Calculated properties

compound  space group  case  method  remark  result
cubic diamond (C)  -  monovacancy adjacent to a H interstitial (V_{C}–H_{i}), charge -2, Cs symmetry, local vibrational mode: the highest of 2, mainly a stretch of C-H  r2SCAN  may depend on the cell's size and k-points; rough, as the stretch pulls hard on its neighbours  harmonic frequency 2782 cm^-1; harmonic frequency with the defect's H replaced by D 2052 cm^-1; ω_harm (one ¹²C → ¹³C, 1.10 Å from defect H) 2774 cm^-1
α-cristobalite SiO2(101) with a single-silanol density of 4.9 nm⁻²  -  band of the Si-O stretch of OH bonded to Si (mixed with the motion of the slab's own bonds; the higher in wavenumber of 2 such; one mode per cell) at the reacting site before the step Al-O-H* + HfCl4 → Al-O-HfCl3* + HCl (earlier: AlMe3 monomer binds at O-H and loses Me as CH4, then H2O replaces the grafted group's Me with OH, releasing CH4 (twice)), 1.6 nm² cell  r2SCAN+rVV10  such values missed their lab check in r2SCAN+rVV10  harmonic vibrational frequency 985 cm^-1; harmonic frequency of the deuterated isotopologue (D replacing H) 962 cm^-1
rhombohedral perovskite AlLaO3  -  F atom occupying an O lattice site adjacent to a H interstitial (F_{O}–H_{i}), charge 0, C1 symmetry, local vibrational mode: the 2nd highest of 3  r2SCAN  -  harmonic frequency 1391 cm^-1; harmonic frequency calculated in the 80-atom host supercell with one k-point 1412 cm^-1; harmonic frequency with the defect's H replaced by D 1001 cm^-1
wurtzite GaN  P63mc  P on N's site next to interstitial F, charge +3, C1 symmetry, local vibrational mode: the 2nd highest of 5, in a phonon gap  PBEsol at r2SCAN's lattice  its lab check passed, but had no case like this; the structure may be metastable in r2SCAN  harmonic frequency 460 cm^-1
β-phase Si3N4 (0001) surface with areal densities of 6.0 NH2/nm² and 6.0 NH/nm²  -  band of the symmetric Si-O stretch of O bonded to C and Si (mixed with the Si-C stretch of CH2 bonded to C and Si; skeletal bend at Si bonded to C, N and two O; the higher in wavenumber of 2 such; one mode per cell) at the reacting site after the step N-H* + Si(nPr)(OMe)3 → N-Si(nPr)(OMe)2* + MeOH, 1.5 nm² cell  PBEsol  such values missed their lab check in r2SCAN+rVV10; the product may have lower forms  harmonic vibrational frequency 746 cm^-1
pristine Si(100) in the p(2×2) asymmetric-dimer structure  -  gain peak (mostly the antisymmetric deformation of CH3 bonded to N) in the infrared difference spectrum (after less before, reacting groups only, field normal to the surface, 20 cm-1 line width) of the step Hf(NEtMe)4 → Hf(NEtMe)3* + NEtMe*, 1.2 nm² cell  r2SCAN+rVV10  the product may have lower forms  harmonic vibrational frequency 1448 cm^-1
wurtzite ZnO  P63mc  Li on Zn's site next to Si on Zn's site, charge +1, Cs symmetry, local vibrational mode: the 5th highest of 8 found about its light atoms, in a phonon gap  r2SCAN  its lab check passed, but had no case like this; further local modes may be missing  harmonic frequency 364 cm^-1; ω_harm (⁶Li substituted for ⁷Li at the defect Li) 367 cm^-1
2H-MoS2  -  N atom occupying a S lattice site adjacent to a Re atom occupying a Mo lattice site (NS–ReMo), 2H polytype, at the measured lattice, charge 0, Cs symmetry, local vibrational mode: the 3rd highest of 4  HSE06  -  harmonic frequency 550 cm^-1